Crystal & Case & Method & Remark & Log10 of the uptake rate on Mo(110) over that on fluorinated SiO2 (150 °C) & Log10 of the uptake rate on Mo(110) over that on fluorinated SiO2 (250 °C) & Log10 of the uptake rate on Mo(110) over that on fluorinated SiO2 (350 °C) \\
\hline
bare Mo(110) versus amorphous SiO2 with 4.1 F per nm² & initial uptake of Mo(CO)6 with no inhibitor, precursor at 10 Pa & transition-state theory on optB88-vdW//r2SCAN+rVV10 (no better than guessing on published processes) & r2SCAN+rVV10 missed its lab check on sticking probabilities; first steps on ideal surfaces, not a film's selectivity; one patch of a glass that a learned potential made; the slab has a lower form; this approach missed its lab check on selectivity; uptake on Mo(110) may be too high; uptake on fluorinated SiO2 may be too low & 12.9 & 10.9 & 9.6 \\